We ran r2SCAN on LaRhSn₃ (I4mm) and found that its lattice parameter a is 4.784 Å and its c-axis lattice parameter is 10.96 Å. When Pd replacing Cu in AgCu₂PS₄ (Pmn2₁) (12.5% Pd substitution) is calculated with r2SCAN, the lattice parameter a is 7.612 Å, the unit cell dimension b is 6.282 Å, the c-axis lattice parameter is 6.236 Å and the change in cell volume per atom is 0.909 %.